First-principles data

Task: estimate the HSE06 on r2SCAN geometries result for an O atom (bonded to 3 Ga; 2.81 Å from the defect) at interstitial H (charge -1; as a hydroxyl; nearest metals Zn at 2.4 Å, Ga at 2.5 Å, Ga at 2.5 Å, In at 2.7 Å and Zn at 3.2 Å) in amorphous InGaZnO4 (remark: such values missed their lab check; a learned potential made the glass; metals trap two of the electrons, and in HSE06 such forms are almost never as stable as charge +1; includes a lasting rearrangement of the glass).
Answer: C_Q(¹⁷O) 4.89 MHz